crystal  space group  system  theory  remark  result
ordered Sr0.75Ca0.25O  Pm-3m, no. 221  (310) surface  DFT-r2SCAN  -  surface formation energy 0.87 J/m2
Ti2V(PO4)3  Cmcm, no. 63  temperature: 300  Boltzmann equation in r²SCAN+U  without scattering by spins  κ_l,avg at room temperature from r²SCAN+U 14.94 W/(m·K); r2SCAN+U BTE phonon thermal conductivity κ_ph in the direction of poorest heat conduction at room temperature 10.62 W/(m·K); lattice thermal conductivity anisotropy κ_max/κ_min at room temperature (r2SCAN+U, BTE) 1.78
LiTbS2  R-3m  (10-17) surface  DFT-r2SCAN  -  surface formation energy 0.51 J/m2
AsSe2  P21, no. 4  -  Boltzmann equation in r²SCAN+rVV10  -  Wigner coherence term as a fraction of the total lattice thermal conductivity at room temperature (r2SCAN, Boltzmann transport) 7.99 %; ratio of maximum to minimum directional lattice thermal conductivity at room temperature from the Boltzmann transport equation with the r2SCAN functional 1.92; lattice thermal conductivity along the least conductive direction at room temperature (BTE, r2SCAN) 0.73 W/(m·K); mean relative phonon linewidth at room temperature (BTE, r2SCAN) 1.49 %; BTE-calculated mean phonon thermal conductivity κ_ph at room temperature using the r²SCAN functional 1.05 W/(m·K)